First-principles data

We ran rev-vdW-DF2 with HSE06 band edges on Te-site Se in CdTe (with the pure elements as reservoirs) (remark: not checked against measurements) and found that its formation energy for E_F in the middle of the band gap is -0.37 eV and its stable charge state q at midgap E_F is 0.00 e.